Q: What does r2SCAN give for HfZr3C2 (P4332)?
A: The ΔHf is -0.7 eV per atom.

Task: estimate the r2SCAN+U result for the barium nickel hafnium oxide BaNi₂HfO₆ (#25).
Answer: ΔHf -2.3 eV per atom

Q: What does r2SCAN+rVV10 give for Ge₅OSe₄ (#147)?
A: The ΔHf is -0.4 eV per atom.

Q: What does r2SCAN+rVV10 give for TeI₂ (#141)?
A: The ΔHf is 0.1 eV per atom.

Task: estimate the r2SCAN+rVV10 result for BiSbF (#1).
Answer: ΔHf -1.2 eV per atom

Task: estimate the r2SCAN result for ZnCo4Fe6GeO16 (Cm).
Answer: ΔHf -1.5 eV per atom

Q: What does r2SCAN+rVV10 give for the copper indium telluride CuIn₃Te₅ (#9)?
A: The ΔHf is -0.4 eV per atom.

Task: estimate the r2SCAN+rVV10 result for CoTiW2S6 (P-6m2).
Answer: ΔHf -1.0 eV per atom

Task: estimate the r2SCAN+rVV10 result for Ti2WO7 (Cmmm).
Answer: ΔHf -2.7 eV per atom

Q: What does r2SCAN+rVV10 give for Zn3HfS5 (Pmma)?
A: The ΔHf is -1.2 eV per atom.

Task: estimate the r2SCAN+rVV10 result for the gold sulfide Au₄S (#2).
Answer: ΔHf 0.0 eV per atom

Task: estimate the r2SCAN result for the lead iridium oxide PbIrO₄ (#1).
Answer: ΔHf -0.9 eV per atom